First-principles data

formula, symmetry, method, remark, result
HfNb2Ru3, P4/mmm, PET-OMat-S (machine-learned potential), doubtful: the cell is unstable against strain in DFT, Hill-averaged shear modulus G_H 50.32 GPa; E_VRH 140.0 GPa; c11 257.4 GPa; c12 186.5 GPa; c13 195.7 GPa; c33 252.2 GPa
hexagonal Ag3Pd2Mg3, "P-62m, No. 189", SevenNet-0 (machine-learned potential), -, Hill-averaged shear modulus G_H 23.66 GPa; E_VRH 64.26 GPa; c11 122.3 GPa; c12 68.52 GPa; c13 57.41 GPa; c33 85.28 GPa
rhombohedral InScS2, "R-3m, No. 166", PET-OMAD-S (machine-learned potential), -, Hill-averaged shear modulus G_H 29.20 GPa; E_VRH 73.82 GPa; c11 93.78 GPa; c12 24.39 GPa; c13 32.59 GPa; c33 104.8 GPa
trigonal Al2AgAu2Sr, "P-3m1, No. 164", SevenNet-l3i5 (machine-learned potential), -, Hill-averaged shear modulus G_H 18.19 GPa; E_VRH 49.67 GPa; c11 99.80 GPa; c12 60.92 GPa; c13 45.85 GPa; c33 67.67 GPa
monoclinic GaAl3SiO8, "Cm, No. 8", GGA-PBEsol, -, Hill-averaged shear modulus G_H 99.26 GPa; E_VRH 253.0 GPa; max. Γ phonon freq. (computed cell) 909.1 1/cm; mixing energy relative to Al4SiO8 and Ga4SiO8 in the C2/m structure 11.90 meV per atom; Poisson's ratio ν_H in the Hill approximation 0.275; polycrystalline longitudinal sound velocity 8.968 km s⁻¹
orthorhombic Ca2SrNa3AsSb2, "Amm2, No. 38", PET-OMat-S (machine-learned potential), -, Hill-averaged shear modulus G_H 22.83 GPa; E_VRH 55.45 GPa; max. Γ phonon freq. (computed cell) 213.7 1/cm; mixing energy relative to Na3Sr3AsSb2 and Na3Ca3AsSb2 in the P-62m structure 1.582 meV per atom; Poisson's ratio ν_H in the Hill approximation 0.214; polycrystalline longitudinal sound velocity 4.205 km s⁻¹
orthorhombic CuIrMoW, "Pmmm, No. 47", SevenNet-l3i5 (machine-learned potential), -, Hill-averaged shear modulus G_H 72.16 GPa; E_VRH 199.9 GPa; Poisson's ratio ν_H in the Hill approximation 0.385; polycrystalline longitudinal sound velocity 5.067 km s⁻¹; aggregate shear-wave velocity V_S 2.190 km s⁻¹; θ_D from the mean sound velocity 300.1 K
rhombohedral Ga3B2As4Sb, "R3m, No. 160", PET-OMat-S+D3(BJ) (machine-learned potential), -, Hill-averaged shear modulus G_H 47.89 GPa; E_VRH 120.1 GPa; c11 145.8 GPa; c12 48.56 GPa; c13 41.32 GPa; c33 181.0 GPa
tetragonal MgCu2GeTe4, "I-4, No. 82", r²SCAN, -, Hill-averaged shear modulus G_H 21.59 GPa; E_VRH 56.54 GPa; c11 67.65 GPa; c12 39.57 GPa; c13 40.28 GPa
Ti2Sn2O7, C2/m, MACE-MPA-0 (machine-learned potential), -, Hill-averaged shear modulus G_H 25.56 GPa; E_VRH 63.40 GPa; Poisson's ratio ν_H in the Hill approximation 0.240; polycrystalline longitudinal sound velocity 4.114 km s⁻¹; aggregate shear-wave velocity V_S 2.405 km s⁻¹; θ_D from the mean sound velocity 320.5 K
rhombohedral AlLuB2O6, "R-3, No. 148", GGA-PBEsol, -, Hill-averaged shear modulus G_H 92.29 GPa; E_VRH 237.1 GPa; c11 386.6 GPa; c12 132.4 GPa; c13 109.9 GPa
cubic IrMgNaH6, "F-43m, No. 216", MACE-MPA-0 (machine-learned potential), -, Hill-averaged shear modulus G_H 35.60 GPa; E_VRH 89.67 GPa; c11 109.1 GPa; c12 38.64 GPa; c44 35.85 GPa; Poisson's ratio ν_H in the Hill approximation 0.260
rhombohedral ordered Hg0.25Mg0.75S, "R3m, No. 160", PET-MAD-S 1.6+D3(BJ) (machine-learned potential), -, Hill-averaged shear modulus G_H 17.83 GPa; E_VRH 48.62 GPa; c11 88.53 GPa; c12 47.61 GPa; c13 40.91 GPa; c33 96.24 GPa
trigonal Ti4TaCN4, "P3m1, No. 156", SevenNet-0 (machine-learned potential), -, Hill-averaged shear modulus G_H 126.8 GPa; E_VRH 332.6 GPa; c11 506.3 GPa; c12 197.9 GPa; c13 135.2 GPa; c33 718.4 GPa
cubic ZnCaK2F6, "Fm-3m, No. 225", GGA-PBEsol, -, Hill-averaged shear modulus G_H 26.62 GPa; E_VRH 70.22 GPa; c11 120.9 GPa; c12 36.53 GPa; c44 19.39 GPa
tetragonal Al3Ag2Ta, "P4mm, No. 99", MACE-MPA-0 (machine-learned potential), doubtful: the cell is unstable against strain in DFT, Hill-averaged shear modulus G_H 26.86 GPa; E_VRH 74.53 GPa; c11 183.3 GPa; c12 73.38 GPa; c13 85.07 GPa; c33 144.1 GPa